Simulation summary

Within HSE06, a N-on-B antisite in BN [F-43m, no. 216] (charge +1, spin 1/2, about C3v symmetry, nucleus: B with 4 N at 1.54 to 1.57 Å, 4.22 Å from the atom with the most spin, mean of 3 alike) is found to have a ¹¹B nuclear quadrupole coupling eQV_zz/h of 0.57 MHz, an asymmetry parameter of the electric-field-gradient (EFG) tensor of 0.30, a N↑ − N↓ in the atom's Voronoi cell of 0.006 electrons, a l = 0 projected spin population in the atom's PAW sphere of 0.001 electrons and a local p-channel spin population (PAW-sphere projection) of 0.003 electrons.